Calculated properties

optPBE-vdW run on SrY3In2 (space group Pmc21) (remark: doubtful: it includes the strain energy of another functional's geometry) finished: energy of formation = -0.34 eV/atom
DFT-PBEsol run on Al₅As₇In₃P (space group Cm), neutral native P interstitial, 48-atom simulation cell finished: computed gap between filled and empty levels = 0.000 eV
PET-OMat-S (machine-learned potential) run on As₃Cu₂SbSn₂ (space group C2) finished: volume = 25.9 Å³/atom
r2SCAN+SOC run on SnAsTe3, Pb substituting for As in a sheet, 1 in 7 (remark: doubtful: the cells may differ in a second way, such as a distortion that only some of them made, so their differences needn't come from the stated change) finished: work function = 4.98 eV